DFT results

cubic C₄H₁₂Br₄FeP (F4̄3m) (biaxially strained by -1% in the (001) plane) was studied in SevenNet-l3i5+D3(BJ) (machine-learned potential), where its E_strain equals 0.135 meV/atom and its mean biaxial stress (tension positive) equals -0.153 GPa.
rhombohedral Ti₂CoNiSi₂ (titanium cobalt nickel silicide) (R3m) (+3% equibiaxial strain in (0001), other strain components zero) was studied in PET-OMAD-S (machine-learned potential), where its E_strain equals 25.65 meV/atom and its mean biaxial stress (tension positive) equals 8.837 GPa.
rhombohedral ordered Cd₀.₄Zn₀.₆S₀.₆Se₀.₄ (R3m) (uniaxially strained by +0.8% along [0001]) was studied in SevenNet-l3i5 (machine-learned potential), where its E_strain equals 0.373 meV/atom and its uniaxial stress σ (positive in tension) equals 0.630 GPa.
Within MACE-MPA-0 (machine-learned potential), Ir4AgCu (Amm2) (-1.2% uniaxial strain along [010]) is found to have an E_strain of 1.216 meV/atom and a uniaxial stress σ (positive in tension) of -2.330 GPa.
Within MACE-MPA-0 (machine-learned potential), HfZrPt2Pd4 (P4/mmm) (+1.6% biaxial strain in the (110) plane, other dimensions held) is found to have an E_strain of 11.90 meV/atom and a mean biaxial stress (tension positive) of 7.019 GPa.
Within DFT-r2SCAN, a sheet of CuCl2 (-1.2% uniaxial strain in its plane, at right angles to a shortest lattice vector) is found to have an E_strain of 0.449 meV/atom and an in-plane uniaxial stress (+ tensile, − compressive) of -0.142 N/m.
orthorhombic intermetallic MnAl₆ (Cmcm) (+1.2% [001]/[100] shear strain) was studied in MACE-MPA-0 (machine-learned potential), where its E_strain equals 0.223 meV/atom and its τ_shear equals 0.398 GPa.
orthorhombic intermetallic CuAu₅In₂ (Pmm2) (+2% equibiaxial strain in (010), other strain components zero) was studied in DFT-PBEsol, where its E_strain equals 11.25 meV/atom and its mean biaxial stress (tension positive) equals 5.035 GPa.